DFT results

When a Zn atom (bonded to 4 O at 1.86 to 2.04 Å) in amorphous InGaZnO4 (cooled at 270 K/ps) (defect-free, quenched sample 4) is calculated with DFT-r2SCAN (remark: such values missed their lab check; a learned potential made the glass), the ⁶⁷Zn quadrupolar coupling constant C_Q is -23.7 MHz and the asymmetry parameter η of the electric field gradient tensor is 0.89.